Calculated properties

hexagonal TaReTe2 [P-6, hexagonal]
functional: r2SCAN+rVV10
E_form: -0.2 eV/atom

tetragonal K2CuMnF6 [P4/mbm, tetragonal]
functional: PBE+U
E_form: -2.7 eV/atom

orthorhombic Rb3Nb5O10 [Amm2, orthorhombic]
functional: r2SCAN
E_form: -2.5 eV/atom

K3YIr2O9 [P63/mmc]
functional: HSE06
E_form: -1.5 eV/atom

orthorhombic Li2Ti2O5 [Imma, orthorhombic], spin-restricted
functional: r2SCAN
E_form: -2.9 eV/atom

NiSO4 [Cmcm]
functional: PBE
E_form: -1.1 eV/atom
measured: formation enthalpy -1.539 eV/atom (298 K, dissociation pressure)

hexagonal NpOF2 [P63/mmc, hexagonal]
functional: r2SCAN+rVV10
E_form: -3.9 eV/atom

tetragonal Sr3La6Co2N9 [I4/mmm, tetragonal]
functional: PBE
E_form: -1.0 eV/atom

cubic Ca4Y3Ir3 [Im-3m, cubic]
functional: r2SCAN
E_form: -0.5 eV/atom

rhombohedral TiGeO3 [R-3, rhombohedral]
functional: r2SCAN
E_form: -2.4 eV/atom

cubic Cs2HgCdCl6 [Fm-3m, cubic]
functional: r2SCAN+rVV10
E_form: -1.7 eV/atom

cubic FeRuPt6 [Pm-3m, cubic]
functional: r2SCAN
E_form: -0.1 eV/atom

hexagonal TlVMo3S8 [P63/mmc, hexagonal]
functional: r2SCAN+rVV10
E_form: -1.0 eV/atom

cubic MnCuP [F-43m, cubic]
functional: r2SCAN+rVV10
E_form: -0.4 eV/atom

orthorhombic CsPdGaSe3 [Cmcm, orthorhombic]
functional: r2SCAN
E_form: -0.8 eV/atom

orthorhombic Ca2InN [Cmcm, orthorhombic]
functional: r2SCAN
E_form: -0.8 eV/atom

tetragonal Tl4BaSI4 [I4/mmm, tetragonal]
functional: r2SCAN
E_form: -1.0 eV/atom

EuIr2B [Fd-3m]
functional: r2SCAN
E_form: 0.1 eV/atom

cubic Li3Ge [Fm-3m, cubic]
functional: r2SCAN
E_form: -0.3 eV/atom

trigonal LiCoS2 [P-3m1, trigonal]
functional: r2SCAN
E_form: -0.9 eV/atom

wurtzite CuCl
functional: r2SCAN
E_form: -0.6 eV/atom
measured: CuCl (F-43m): formation enthalpy -137.2 kJ/mol

tetragonal LiMn2AsS [P4/nmm, tetragonal]
functional: r2SCAN
E_form: -0.8 eV/atom

Co8PdPt [P4/m]
functional: r2SCAN
E_form: 0.0 eV/atom

orthorhombic ZrSBr [Pmmn, orthorhombic]
functional: r2SCAN
E_form: -1.8 eV/atom

tetragonal ScZr3As4 [P4/mmm, tetragonal]
functional: r2SCAN
E_form: -1.4 eV/atom

orthorhombic CaNi2B6 [Immm, orthorhombic], spin-restricted
functional: PBE
E_form: -0.3 eV/atom

trigonal Gd2Mn7Bi9 [P-3m1, trigonal]
functional: r2SCAN+rVV10
E_form: -0.2 eV/atom

double perovskite Sr2MnMoO6 [P21/c, monoclinic]
functional: r2SCAN+U
E_form: -2.7 eV/atom

monoclinic Bi2CoFeO6 [P21/c, monoclinic]
functional: r2SCAN+U
E_form: -1.4 eV/atom

monoclinic CeYW2N6 [Cm, monoclinic]
functional: r2SCAN
E_form: -1.2 eV/atom

orthorhombic VO2 [Pna21, orthorhombic]
functional: r2SCAN+U
E_form: -2.4 eV/atom
measured: V2O4 (alpha, P21/c): formation enthalpy -1427.2 kJ/mol (298 K)

cubic Gd3Cu3Sb4 [I-43d, cubic]
functional: r2SCAN
E_form: -0.8 eV/atom